First-principles data

Formula & Symmetry & Case & Method & Lattice thermal conductivity [W/(m K)] & Isotopically pure lattice thermal conductivity [W/(m K)] & Lattice thermal conductivity in 100 nm grains [W/(m K)] & Lattice thermal diffusivity [mm²/s] & Isochoric heat capacity [MJ/(m³ K)] & Heat capacity weighted anharmonic linewidth percent of frequency \\
\hline
ErZnAsO & No. 129 & T/K = 300 & r2SCAN & 5.6 & 5.6 & 4.0 & 2.5 & 2.21 & 2.5 \\
ZrGeSeS3 & No. 36 & T/K = 600 & r2SCAN+rVV10 & 4.6 & 4.7 & 3.4 & 2.6 & 1.80 & 2.3 \\